Compound & Space group & System & Theory & Remark & Surface energy [J/m²] \\
\hline
Sc3BiTe2 & Immm & (001) surface, 6.2 Å film & HSE12s & doubtful: it includes the strain energy of another functional's geometry & 0.7 \\
InAu$_3$Sn & Pmmn & (001)-oriented surface, thickness t = 9.8 Å & PBEsol+D3(BJ) & doubtful: it includes the strain energy of another functional's geometry & 1.4 \\
Mg$_4$PdZn$_2$ & R$\bar{3}$m & (0001)-oriented surface, thickness t = 21.6 Å & WC & doubtful: it includes the strain energy of another functional's geometry & 0.8 \\
CePtZn & Pnma & (001) surface, 4.0 Å film & DFT (PBEsol) & - & 1.4 \\
LiBaBi & P6$_3$/mmc & (11$\bar{2}$0)-oriented surface, thickness t = 12.4 Å & PBEsol+D3(BJ) & doubtful: it includes the strain energy of another functional's geometry & 0.9 \\
Cs2TlVSe4 & I-42m & (100) surface, 8.4 Å film & hybrid DFT (HSE06) & - & 0.1 \\
SrPtGe$_3$ & I4mm & (100)-oriented surface, thickness t = 6.7 Å & DFT (PBEsol) & - & 0.9 \\
Mo$_3$Co$_3$Al$_2$ & R32 & (10$\bar{1}$0)-oriented surface, thickness t = 4.0 Å & DFT (r2SCAN) & - & 2.3 \\